DFT results

Task: estimate the DD-PBE0 on HSE06 geometries result for Si on Ga's site next to Te on P's site in zinc-blende GaP (space group F-43m) (charge +1, spin 1/2, about C3v symmetry, nucleus: Te with 3 Ga at 2.64 Å and 1 Si at 2.87 Å, part of the defect, 2.87 Å from the atom with the most spin) (remark: this charge is never the stable one).
Answer: net spin on the atom (in its Voronoi cell) 0.034 electrons

Q: What does DD-PBE0 on HSE06 geometries give for Y on La's site next to a vacancy of O in hexagonal La2O3 (space group P-3m1) (charge -1, spin 1/2, on the O site with 6 La at a mean 2.73 Å, about C1 symmetry, nucleus: La with 7 O at 2.36 to 2.84 Å, with the most spin) (remark: this charge is never the stable one; the defect's images may have set the spin's place)?
A: The net spin on the atom (in its Voronoi cell) is 0.081 electrons.

Task: estimate the DD-PBE0 on HSE06 geometries result for a pair made of a La atom occupying a Hf lattice site and a W atom occupying a Hf lattice site (La_Hf–W_Hf) in monoclinic HfO2 (space group P21/c) (charge -1, spin 1, about C1 symmetry, nucleus: Hf with 7 O at 2.04 to 2.24 Å, 3.49 Å from the atom with the most spin).
Answer: net spin on the atom (in its Voronoi cell) 0.003 electrons

Q: What does r2SCAN on HSE06 geometries give for Si on C's site next to vanadium (V, which isn't a vacancy) on Si's site in 4H-SiC (space group P63mc) (4H polytype, charge +2, spin 1/2, on the hexagonal site of C and the hexagonal site of Si, about Cs symmetry, nucleus: C with 4 Si at 1.84 to 1.89 Å, 3.68 Å from the atom with the most spin, mean of 2 alike)?
A: The net spin on the atom (in its Voronoi cell) is 0.005 electrons.

Task: estimate the DD-PBE0 on HSE06 geometries result for a Cd atom occupying a Si lattice site (Cd_Si) in quartz (SiO2) (space group P3221) (charge +1, spin 3/2, about C1 symmetry, nucleus: Si with 4 O at 1.59 to 1.66 Å, 3.78 Å from the atom with the most spin) (remark: a lower, rearranged state exists).
Answer: net spin on the atom (in its Voronoi cell) -0.009 electrons

Q: What does r2SCAN on HSE06 geometries give for C on O's site next to C on O's site in HfZrO4 (space group Pc) (polar orthorhombic phase, Hf and Zr in alternate (001) planes, charge +1, spin 1/2, on the O site with 2 Hf and 2 Zr at a mean 2.19 Å and the O site with 2 Hf and 2 Zr at a mean 2.19 Å, about C1 symmetry, nucleus: Hf with 7 O at 2.05 to 2.26 Å, 4.72 Å from the atom with the most spin) (remark: this charge is never the stable one)?
A: The net spin on the atom (in its Voronoi cell) is 0.004 electrons.

Q: What does r2SCAN on HSE06 geometries give for a pair made of a Ga atom occupying an Al lattice site and a Si atom occupying an Al lattice site (Ga_Al–Si_Al) in corundum (Al2O3) (charge 0, spin 1/2, about C3 symmetry, nucleus: Al with 6 O at 1.83 to 2.00 Å, 3.77 Å from the atom with the most spin, mean of 3 alike) (remark: this charge is never the stable one)?
A: The net spin on the atom (in its Voronoi cell) is 0.002 electrons.

Q: What does r2SCAN on HSE06 geometries give for an Ir atom occupying a Sn lattice site (Ir_Sn) in rutile SnO2 (charge +2, spin 1/2, about D2h symmetry, nucleus: Sn with 6 O at 2.04 to 2.16 Å, 3.75 Å from the atom with the most spin, mean of 4 alike)?
A: The net spin on the atom (in its Voronoi cell) is -0.001 electrons.

Task: estimate the DD-PBE0 on HSE06 geometries result for a pair made of a S atom occupying a P lattice site and an In vacancy (S_P–V_In) in cubic InP (space group F-43m) (charge 0, spin 1, about Cs symmetry, nucleus: P with 4 In at 2.56 to 2.57 Å, 4.07 Å from the atom with the most spin, mean of 2 alike) (remark: the ground state is unsure).
Answer: net spin on the atom (in its Voronoi cell) 0.046 electrons

Q: What does PBEsol on HSE06 geometries give for a pair made of Zn at a substitutional site and the Co interstitial (Zn_Si–Co_i) in diamond cubic Si (space group Fd-3m) (charge -1, spin 1, about C3v symmetry, nucleus: Si with 4 Si at 2.34 to 2.37 Å, 4.44 Å from the atom with the most spin, mean of 6 alike)?
A: The net spin on the atom (in its Voronoi cell) is 0.019 electrons.

Q: What does DD-PBE0 on HSE06 geometries give for Ag at a substitutional site (Ag_C) in C (space group Fd-3m) (charge 0, spin 3/2, about Td symmetry, nucleus: Ag with 12 C at 1.90 to 2.58 Å, part of the defect and with the most spin)?
A: The net spin on the atom (in its Voronoi cell) is 0.530 electrons.

Task: estimate the HSE06 hybrid DFT result for Mn on Ge's site in diamond-cubic Ge (space group Fd-3m) (at the measured lattice, charge -2, spin 5/2, about Td symmetry, nucleus: Ge with 3 Ge at 2.43 to 2.44 Å and 1 Mn at 2.46 Å, 2.46 Å from the atom with the most spin, mean of 4 alike).
Answer: net spin on the atom (in its Voronoi cell) -0.003 electrons, net s spin on the atom (in its PAW sphere) -0.008 electrons, net p spin on the atom (in its PAW sphere) -0.034 electrons and net d spin on the atom (in its PAW sphere) 0.009 electrons

Q: What does PBEsol on HSE06 geometries give for a pair made of a Nb atom occupying a Zr lattice site and an O vacancy (Nb_Zr–V_O) in m-ZrO2 (charge -2, spin 1/2, on the O site with 4 Zr at a mean 2.21 Å, about C1 symmetry, nucleus: Zr with 6 O at 2.11 to 2.24 Å, 3.12 Å from the atom with the most spin)?
A: The net spin on the atom (in its Voronoi cell) is 0.042 electrons.

Task: estimate the DD-PBE0 on HSE06 geometries result for Ga on As's site next to Ga on As's site in zinc-blende GaAs (space group F-43m) (charge -1, spin 1/2, about C1 symmetry, nucleus: Ga with 4 As at 2.44 to 2.46 Å, 6.13 Å from the atom with the most spin) (remark: sensitive to the k-mesh).
Answer: net spin on the atom (in its Voronoi cell) 0.029 electrons

Q: What does PBEsol on HSE06 geometries give for a Tc atom occupying a Si lattice site (Tc_Si) in beta-Si3N4 (charge -2, spin 1/2, about C1 symmetry, nucleus: Si with 4 N at 1.65 to 1.78 Å, 2.6 Å from the atom with the most spin)?
A: The net spin on the atom (in its Voronoi cell) is -0.003 electrons.

Q: What does HSE06 hybrid DFT give for Ni on Si's site in Si2N2O (space group Cmc21) (charge -1, spin 3/2, about C1 symmetry, nucleus: Si with 1 O at 1.59 Å and 3 N at 1.73 to 1.74 Å, 3.15 Å from the atom with the most spin)?
A: The net spin on the atom (in its Voronoi cell) is 0.010 electrons, the net s spin on the atom (in its PAW sphere) is 0.002 electrons, the net p spin on the atom (in its PAW sphere) is 0.004 electrons and the net d spin on the atom (in its PAW sphere) is 0.005 electrons.

Task: estimate the HSE06 hybrid DFT result for an Au atom occupying a Ga lattice site (Au_Ga) in wurtzite GaN (space group P63mc) (charge +1, spin 3/2, about C3v symmetry, nucleus: Au with 4 N at 2.12 Å, part of the defect and with the most spin).
Answer: net spin on the atom (in its Voronoi cell) 0.798 electrons, net s spin on the atom (in its PAW sphere) -0.046 electrons, net p spin on the atom (in its PAW sphere) 0.151 electrons and net d spin on the atom (in its PAW sphere) 0.642 electrons